clean m-HfO2(001), F atom (in F4Mo; bonded to Mo; F-Mo 1.86 Å) of reacted MoF6 (split into F4Mo (on Hf and O) and 2 × F (on Hf)), surface coverage 0.95 nm⁻² / PBEsol ΔSCF on r2SCAN+rVV10 geometries (remark: its lab check passed, but had no case like this; the surface is metastable, as it has a lower form; other products may be lower) / F 1s BE (vs. E_vac of the adsorbate-free surface, one-point calibration to experiment): 690.68 eV